Calculated properties

formula & system & functional & remark & result \\
\hline
reaction CH3CH2CH* → CH3CH2C* + H* on Si-terminated ZrSi2(021) (axes c < a < b) & - & RPBE//rev-vdW-DF2 & - & forward activation barrier from the adsorbed reactant 0.86 eV \\
reaction MoO(PhEt)* → MoO* + PhEt* on Mo(110) & PhEt: ethylbenzene & RPBE//rev-vdW-DF2 & the saddle has no imaginary mode on a rigid slab & forward activation barrier from the adsorbed reactant 0.68 eV \\
Ru(hfac)(CO)* → Ru(CO)* + hfac* on the Ru(0001) surface & hfac: hexafluoroacetylacetonate & optB88-vdW//rev-vdW-DF2 & the same calculation in rev-vdW-DF2 missed its lab check; the saddle has no imaginary mode on a rigid slab & forward activation barrier from the adsorbed reactant 0.67 eV \\
the reaction CHCHNH* → CHCHN* + H* on Si-terminated NiSi2(111) & - & RPBE//rev-vdW-DF2 & - & forward activation barrier from the adsorbed reactant 1.37 eV \\
decomposition of adsorbed SiI2 to adsorbed SiI and adsorbed I on silicon-terminated TiSi(210) (indexed with b < c < a) & - & optB88-vdW//rev-vdW-DF2 & the same calculation in rev-vdW-DF2 missed its lab check; a bond is so stretched that an adsorbate may be little more than its pieces; the top lies below the separated reactants or products & forward activation barrier from the adsorbed reactant 0.07 eV \\
ligand loss from Al(CH3CH(CH2)CH3)2Cl* to give Al(CH3CH(CH2)CH3)Cl* and CH3CH(CH2)CH3* on aluminum/scandium-terminated Al3Sc(111) & - & rev-vdW-DF2 & this method missed its lab check & forward activation barrier from the adsorbed reactant 0.62 eV; transition-state level on the energy profile, with the gas-phase reactant as zero -1.29 eV \\
the reaction CpH* → (Cp)* + H* on Rh(211) & - & RPBE//rev-vdW-DF2 & - & forward activation barrier from the adsorbed reactant 0.74 eV; transition-state level on the energy profile, with the gas-phase reactant as zero -0.79 eV \\
the reaction Al(C2H5)2Cl* → Al(C2H5)Cl* + C2H5* on Al/Ni-terminated NiAl(110) & - & r2SCAN+rVV10//rev-vdW-DF2 & the same calculation in rev-vdW-DF2 missed its lab check & forward activation barrier from the adsorbed reactant 0.24 eV; transition-state level on the energy profile, with the gas-phase reactant as zero -1.22 eV \\
the reaction CH2NH* → CH2* + NH* on Si-terminated hexagonal MoSi2(10-11) & - & RPBE//rev-vdW-DF2 & - & forward activation barrier from the adsorbed reactant 1.44 eV; transition-state level on the energy profile, with the gas-phase reactant as zero 0.11 eV \\
formation of CH2C(C)CH2* and H* from CH2C(CH)CH2* on the Mo/N-terminated β-Mo2N(001) slab & - & RPBE//rev-vdW-DF2 & the program warned about an electronic state & forward activation barrier from the adsorbed reactant 0.21 eV \\
surface reaction SiF2I2* → SiFI2* + F* on the Si-terminated IrSi(011) surface (axes b < a < c) & - & rev-vdW-DF2 & this method missed its lab check; only an estimate, as no saddle converged & forward activation barrier from the adsorbed reactant 0.42 eV; transition-state level on the energy profile, with the gas-phase reactant as zero -0.21 eV \\
decomposition of chemisorbed or physisorbed AlHI to surface-bound AlH and I on Al/Ir-terminated IrAl(110) & - & RPBE//rev-vdW-DF2 & a bond is so stretched that an adsorbate may be little more than its pieces; the barrier may be far too high, as the path may not begin at the reactant's lowest pose; DFT didn't follow the whole path; the saddle is mainly another motion than the bond's breaking & forward activation barrier from the adsorbed reactant 1.01 eV \\
dissociation of adsorbed SiH2I into SiHI* and H* on Si-terminated TaSi2(10-12) & - & rev-vdW-DF2 & this method missed its lab check & forward activation barrier from the adsorbed reactant 0.22 eV \\
the reaction H2O* → OH* + H* on Ni/Si-terminated NiSi(111) & - & r2SCAN+rVV10//rev-vdW-DF2 & the same calculation in rev-vdW-DF2 missed its lab check & forward activation barrier from the adsorbed reactant 0.31 eV; transition-state level on the energy profile, with the gas-phase reactant as zero -0.47 eV \\
reaction C2H2* → 2 CH* on Si-terminated C54-TiSi2(111) & - & optB88-vdW//rev-vdW-DF2 & the same calculation in rev-vdW-DF2 missed its lab check & forward activation barrier from the adsorbed reactant 1.27 eV; transition-state level on the energy profile, with the gas-phase reactant as zero -1.16 eV \\
the reaction WHCl5* → WCl5* + H* on W(110) & - & RPBE//rev-vdW-DF2 & a pose with a barely broken bond is lower; the saddle is mainly another motion than the bond's breaking & forward activation barrier from the adsorbed reactant 0.03 eV \\